crystal, space group, method, bulk modulus [GPa]
ZrZnGe, I4/mmm, DFT-r2SCAN, 118
TaVW6, "Cmmm, #65", DFT-r2SCAN, 291
Nd2O2(CN2), P-3m1, DFT-r2SCAN, 117
ordered Mg0.8Zn0.2Pt3, "P4/mmm, #123", DFT-r2SCAN, 211
Ca3Y3MgS8, "R-3m, #166", DFT-r2SCAN, 68
Ba5NbN4F2, "Amm2, #38", DFT-r2SCAN, 60
VFeNiPt, I-4m2, DFT-r2SCAN, 196
FePdPtCu, I-4m2, DFT-r2SCAN, 201
Na2SbB3O8, P21/c, DFT-r2SCAN, 50
La6Bi2ON, "Fm-3m, #225", r2SCAN+rVV10, 77
CoMnCr2Se6, "R3, #146", DFT-r2SCAN, 82
BaRuRhAs2, "I-4m2, #119", DFT-r2SCAN, 87
ScZrZn4, "Immm, #71", DFT-r2SCAN, 98
Ba2Ga, I4/mmm, r2SCAN+rVV10, 16
Ga4SnO8, "C2/m, #12", DFT-r2SCAN, 165
C17H21N, "P-1, #2", r2SCAN+rVV10, 11
PdSbTe, P213, DFT-r2SCAN, 85
MnFe3Rh12, "P4/mmm, #123", DFT-r2SCAN, 236
BaMoO3(SeO3), "P21/c, #14", DFT-r2SCAN, 58
MgCu4Ge2, "R-3m, #166", DFT-r2SCAN, 91
Nb5Mn3, P4/mmm, DFT-r2SCAN, 215
Sc6FeBi2, "P-62m, #189", DFT-r2SCAN, 69
La3Rh4Bi2Sb2, P-3m1, DFT-r2SCAN, 92
CaSe2, "I4/mcm, #140", DFT-r2SCAN, 51
V4AuGaC2, "P-6m2, #187", DFT-r2SCAN, 199
CaIrZnSn, "Cmc21, #36", DFT-r2SCAN, 69
SrPtIn2, "Cmcm, #63", DFT-r2SCAN, 60
SrAg2InGe, "Imm2, #44", DFT-r2SCAN, 60
Sr3GdRhO6, "R-3c, #167", DFT-r2SCAN, 117
CaIr2Al3, "Cmcm, #63", DFT-r2SCAN, 108
MnCo2Ni8, "C2/m, #12", DFT-r2SCAN, 206
Ba5PtAs2O, "Cmc21, #36", r2SCAN+rVV10, 33